Calculated properties

| formula | space group | system | method | remark | formation energy [eV] |
|---|---|---|---|---|---|
| rock-salt NaBr | Fm-3m | neutral O interstitial, 32-atom cell, Na-rich | SevenNet-l3i5 (machine-learned potential) | - | 0.94 |
| hexagonal NbMo$_{3}$S$_{8}$ | No. 187 | H$_\text{i}^{0}$, 36 atoms per supercell, pure elements as reference | DFT (LDA) | doubtful: it includes the strain energy of another functional's geometry | 1.03 |
| orthorhombic Ca$_{3}$SiO | No. 74 | O$_\text{i}^{0}$, 30 atoms per supercell, pure elements as reference | DFT-PBE | doubtful: it includes the strain energy of another functional's geometry | -3.74 |
| monoclinic Ge$_{5}$Si$_{2}$C$_{5}$ | No. 6 | C$_\text{Si}^{0}$ (3-fold site), 24 atoms per supercell, pure elements as reference | DFT-PBEsol | - | 3.49 |
| B2 ruthenium monosilicide | - | B$_\text{i}^{0}$, in the ruthenium-rich limit, using a cell of 32 atoms | DFT-r2SCAN | doubtful: it includes the strain energy of another functional's geometry | 3.31 |
| hexagonal La$_{2}$PtZnGe$_{2}$ | No. 187 | v$_\text{La}^{0}$, 24 atoms per supercell, pure elements as reference | DFT-PBEsol | - | 4.13 |
| orthorhombic barium plumbate (BaPbO$_{3}$) | No. 74 | H$_\text{i}^{0}$, 30 atoms per supercell, pure elements as reference | r²SCAN+D3(BJ) | doubtful: it includes the strain energy of another functional's geometry | -0.85 |
| orthorhombic TiPtSi | No. 62 | Ti$_\text{Pt}^{0}$, 24 atoms per supercell, pure elements as reference | DFT-r2SCAN | - | 1.44 |
| hexagonal TaNbC$_{2}$ | No. 187 | Ta$_\text{i}^{0}$, 32 atoms per supercell, pure elements as reference | DFT (LDA) | doubtful: it includes the strain energy of another functional's geometry | 4.24 |
| tetragonal Hf$_{2}$TiN$_{3}$ | No. 139 | v$_\text{N}^{0}$ (next to 5 Hf and 1 Ti), 30 atoms per supercell, pure elements as reference | DFT-PBEsol | - | 3.68 |
| trigonal Ga$_{3}$AlAs$_{4}$ | No. 156 | Al$_\text{Ga}^{0}$ (site 1 of 3), 32 atoms per supercell, pure elements as reference | PET-OMAD-S+D3(BJ) (machine-learned potential) | - | -0.17 |
| trigonal Cu$_{2}$AlGaO$_{4}$ | No. 164 | v$_\text{Al}^{0}$, 32 atoms per supercell, pure elements as reference | DFT-PBEsol | - | 9.58 |